DFT results

LDA predicts that Ca1 Ga1 Ni2 [P63/mmc] has a volume of 16.7 A^3/atom.

PBEsol predicts that Pb2GeTe2F2 [P-4m2] has a volume of 25.0 A^3/atom.

PET-MAD-S 1.6 (machine-learned potential) gives Mo1 N1 V1 [P4/nmm] a volume of 11.1 A^3/atom.

MS1 gives Ag1 As2 Au1 Cs4 [C2/m] a volume of 38.1 A^3/atom.